Calculated properties

- freestanding (110)-oriented monoclinic Hf₀.₅Zr₀.₅O₂ (P21/c) thin film with a thickness of 8 cation layers, interleaved Hf and Zr planes, each face modified by 1 replacement(s) of one O with 2 F per 38 Å² cell: r²SCAN on r²SCAN+rVV10 geometries (remark: not checked against measurements) E_surf (mean of both faces, relative to the crystal and free HF and H2O at 0 K) 0.37 J m-2, relative energy ΔE with the bulk m-phase (P21/c) and isolated HF and H₂O at 0 K as reference states 111.0 meV per cation, E(parent bulk) − E(monoclinic P21/c bulk) 0.3 meV per cation, reaction energy ΔE_r of the pristine film with HF, releasing H₂O, per O replaced by 2 F (negative if favourable) -2.871 eV, absolute difference in E_vac between the top and bottom surfaces 0.05 eV
- hydroxylated α-Al2O3(0001), with 15.3 bridging OH per nm², Br atom (in Br3Hf; bonded to Hf; accepting an H bond from O; Br-Hf 2.56 Å; one of 2 alike) of the adsorbed product of the step O-H* + HfBr4 → O-HfBr3* + HBr, coverage 0.73 per nm²: r²SCAN ΔSCF on r²SCAN+rVV10 geometries (remark: its lab check passed, but had no case like this; the product may have lower forms) Br 3d5/2 binding energy (referenced to the vacuum level of the adsorbate-free surface, calibrated to one measured line) 73.06 eV
- NH₃-assisted aqueous-phase reaction Ge(GeH₃)(OH)₂-GeH₃ + H2O (Ge–Ge cleavage, Ge cluster model), 1 M etchant, 3 more waters treated explicitly, associative channel: PBE0-D3(BJ)/SMD//B3LYP-D4 (remark: this method missed its lab check; in ωB97M-V/SMD it lies below a neighboring minimum, so is no barrier from that side) Gibbs free energy of the first transition state (Ge-O bond formation and H transfer) relative to the separated reactants at 25 °C 49.5 kJ mol⁻¹
- Cu (space group Fm3̄m, cubic), [11̄2]-oriented step edge on the (110) face, unreconstructed monatomic step, vicinal (7 5 1̄) surface, terrace width 6.2 Å, Cu atom with coordination number 8 (cutoff 3.03 Å): GGA-PBEsol displacement u_⊥ from the bulk lattice site (normal to the vicinal plane, positive outwards) -0.02 Å, mean bond strain with respect to the bulk crystal -1.1 %, mean energy of the filled d states (E_F set to zero) -2.48 eV
- free pair of neutral rhodium and osmium atoms, lowest-lying state found, central collision (b = 0), energy in the centre-of-mass frame: scalar-relativistic PBE0 (remark: not checked against measurements; lacks spin-orbit coupling, which matters here) distance of closest approach at 1 eV 1.783 Å, distance of closest approach at 3 eV 1.708 Å, distance of closest approach at 10 eV 1.561 Å, distance of closest approach at 30 eV 1.389 Å, distance of closest approach at 100 eV 1.169 Å
- amorphous-phase InGaZnO₄, Zn atom (bonded to 5 O at 1.94 to 2.33 Å), defect-free quenched configuration #5: LAK on r²SCAN geometries (remark: such values missed their lab check; a learned potential made the glass) ⁶⁷Zn C_Q -32.1 MHz
- Ir(111), with a quarter layer of O in fcc hollows (2×2), surface Ir atom (bonded to 9 Ir, and to N of the adsorbate; 1.0 Å below the adsorbate-free surface's top heavy atom) beside intact adsorbed NO, coverage 0.98 per nm²: PBEsol ΔSCF on r²SCAN+rVV10 geometries Ir 4f7/2 XPS peak position on a Fermi-referenced binding-energy scale calibrated with one measured line 61.58 eV, XPS chemical shift of Ir 4f7/2 from the substrate component 0.77 eV
- bismuth- and fluorine-doped TiO₂ of the α-PbO₂ type (1 Bi in place of titanium and 1 F in place of oxygen in 8 formula units), stress-free, lowest-energy arrangement identified: LDA (remark: the same calculation in r2SCAN+rVV10 missed its lab check; the α-PbO2-type cell is partly reconstructed; these methods wrongly put other TiO2 phases below rutile; the α-PbO2-type cell's phonons weren't tested) energy difference ΔE relative to the rutile structure -40.8 meV per formula unit
- cubic diamond (C), zinc substitutional, ground-state structure at each charge state q: r²SCAN (remark: the spin is unsure) Ω_rel at q = 0 10.1 Å³, (dE_f/dε_∥)_min over orientations, (001) biaxial strain, tension positive, q = 0 -557 meV/%, maximum dE_f/dε over defect orientations for biaxial tensile strain in the (001) plane, charge state 0 -480 meV/%, strain derivative of the defect formation energy for uniaxial stress along [110] (tensile strain positive), charge state 0, minimum over defect orientations -335 meV/%, strain sensitivity of the defect formation energy under [110] uniaxial tensile stress, signed maximum over orientations (q = 0) -215 meV/%
- bare Ru(0001), C atom (in CO; bonded to O, and to Ru of the surface; one of 2 alike) of the adsorbed product of the step W(CO)5* → W(CO)4* + CO* (earlier: W(CO)6 dissociates at its bond to CO), coverage 0.99 per nm²: r²SCAN on r²SCAN+rVV10 geometries (remark: the product may have lower forms) Q_Bader of C (ground state) 0.91 e, Bader charge on C in the core-hole state, including the charge of the hole 0.26 e, adsorbate's uptake of Bader electrons in response to core ionisation (overstates the charge transfer) 1.11, full span of initial-state C 1s XPS shifts within the set of like atoms (highest − lowest) 0.09 eV
- ion-pair production in the gas phase (e + SbFCl₂ → SbCl₂⁺ + F⁻ + e): ωB97M-V//ωB97X-D3(BJ) (remark: not checked against measurements) thermodynamic energy threshold E_thr at 0 K 9.59 eV
- single N-for-O substitution in an amorphous oxide with cation composition In:Ga:Zn = 4:2:3, O site originally coordinated by two Ga at 1.89 and 1.92 Å and two In at 2.29 and 2.30 Å: HSE06 (relaxed in HSE06) (remark: a learned potential made the glass; not checked against measurements, and a related check on crystals missed; one site in one model) effective electron correlation energy (U) -0.39 eV